With r²SCAN on r²SCAN+rVV10 geometries, we obtain for a surface Al atom (bonded to 3 O, and to F of the adsorbate; 0.3 Å above the adsorbate-free surface's top heavy atom) beside intact adsorbed MoF6 on clean α-Al2O3(0001) (coverage 0.73 per nm²) (remark: partly dissociated, with a bond stretched by over 18%; at best metastable, as a reacted form is lower; a bond of the surface opens) a Bader atomic charge q(Al) in the electronic ground state of 2.49 e and a final-state partial charge on Al from Bader analysis, including the charge of the core hole of 3.00 e.